DFT results

Within ωB97M-V/SMD//B3LYP-D4 with no outer waters, the aqueous conversion of [Cd(HPO4)(H2O)5] (distorted octahedral, singlet, ligand bound by 1 phosphoryl O, protonated at phosphoryl O) to [Cd(HPO4)(H2O)6] (capped trigonal prismatic, singlet, ligand bound by 1 phosphoryl OH, protonated at coordinated phosphoryl O) (balanced by liquid water; ligand, in any protonation state: phosphate) (remark: not checked against measurements) is found to have a standard Gibbs energy change at 25 °C of 16.0 kJ/mol.